Sr2MgS3 in P-3m1, No. 164, (10-10) surface, 10.5 Å thick layer by PBEsol => ionization potential 4.38 eV
BSe (boron monoselenide), neutral Se vacancy in a sheet, 36-atom simulation cell by HSE06 => ionization potential 4.70 eV
ordered Mg0.5Cd0.5S0.75Se0.25 in Cm, No. 8, (010) surface, 10.3 Å thick layer by r²SCAN+D3(BJ)-ATM => ionization potential 6.30 eV
MgCdZnS3 in P63mc, No. 186, (10-10) surface, 10.3 Å thick layer by r2SCAN => ionization potential 4.49 eV